[PBEsol] alpha-LiAlO2 (R-3m), (11-20) surface, 8.4 Å film: EA = 2.30 eV
[PBE] triclinic P4Ru, (001) face, film 11.6 angstroms in thickness: EA = 4.79 eV
[PBEsol] O2Si, (001) surface slab, t ≈ 9 Å, outermost O atoms replaced with Se: EA = 4.12 eV
[LDA] orthorhombic PbSe (Cmcm), 2D sheet, 2-layer-thick film: EA = 3.79 eV; vs experiment: PbSe (Fm-3m): electron affinity 4.2 eV